formula & case & method & remark & ¹⁷O C$_Q$ [MHz] \\
\hline
rutile titanium dioxide & complex formed by substitutional F on the O site and substitutional F on the O site, charge 0, spin 1, about C2 symmetry, nucleus: O with 3 Ti at 1.87 to 2.03 Å, 2.03 Å from the atom with the most spin, mean of 2 alike & DD-PBE0 on HSE06 geometries & the sign means little, as η is near 1 & 1.18 \\